DFT results

- lanthanum yttriate in P3m1: LDA lattice parameter along the a axis 3.757 Å, cell parameter along the c axis 5.829 Å, mass per unit volume 6.426 g/cm3, average nearest-neighbour interatomic distance 2.291 Å
- BaCaCr<sub>2</sub>O<sub>6</sub> in P4/mmm, biaxially strained by -1% in the (001) plane: PBE (remark: not the ground state; doubtful) maximum spin magnetic moment on a single atom 1.826 Bohr magnetons
- MoReS2Se2 in P3m1: r2SCAN+D3(BJ) density of states N(E) averaged over approximately E<sub>F</sub> ± 0.2 eV 0.596 states/eV per atom
- Pb<sub>2</sub>Nb<sub>2</sub>O<sub>7</sub> in Fd-3m: PBE m<sub>e</sub>* 0.92 m₀
- CoAl<sub>2</sub> in Cmmm, at a pressure of 10 GPa: SevenNet-0 (machine-learned potential) mean atomic volume 12 Å³/atom
- Sc<sub>5</sub>AlIn<sub>2</sub>N<sub>8</sub> in P2, biaxially strained by -2.25% in the (001) plane: HSE06 calculated bandgap energy 2.5 eV
- MnFe2Co4Ni5 in Pmmm, at 8 GPa: r2SCAN+rVV10 calculated bandgap energy 0.0 eV
- Y<sub>4</sub>GaAlAs<sub>6</sub> in P3m1: MACE-MPA-0 (machine-learned potential) (remark: without LO-TO splitting) highest Γ-point phonon frequency 325 1/cm
- Li<sub>2</sub>TaNbO<sub>6</sub> in R3: PBEsol (remark: doubtful) m<sub>e</sub>* 1.19 m₀
- SnSb<sub>2</sub>S<sub>2</sub>Te<sub>2</sub>, free-standing 2D crystal, in-plane ε<sub>xx</sub> = ε<sub>yy</sub> = +2%: PBEsol m<sub>e</sub>* 0.27 m₀
- AgGaS2 in Pmn21, on the lattice of InGaS2: PBEsol highest Gamma-point phonon wavenumber of the calculated cell 415.2 1/cm
- zinc-blende SiGe in F-43m: GFN1-xTB (tight binding) ΔE relative to the I212121 configuration 19.82 meV/atom